At the r2SCAN+rVV10 level, the reaction SiCl2(g) → SiCl2* (addition to dangling bonds; the Si atom bridges the two sites) at two neighbouring rebonded atoms at a step's foot (bare Si and bare Si) on otherwise H-passivated Si(001)-2×1 surface with rebonded SB steps (4.73 nm² cell) (remark: not checked against measurements) shows an overall reaction energy, from the separated reactants to the product of -3.27 eV. According to r2SCAN+rVV10, the reaction O-Sn(NMe2)3* → O-SnH(NMe2)2* + MeN=CH2 (β-hydride elimination; following O-H* + Sn(NMe2)4 → O-Sn(NMe2)3* + HNMe2; the grafted Sn is bonded to one O of the surface) on hydroxylated (101) surface of α-cristobalite SiO2, 4.9 OH nm⁻², all single silanols (1.63 nm² cell) (remark: not checked against measurements; other bonds change too) has a ΔE_rxn (separated products) of 1.44 eV, an energy of reaction to the adsorbed products (desorption not included) of 0.47 eV and a desorption energy of the gas-phase product of 0.97 eV.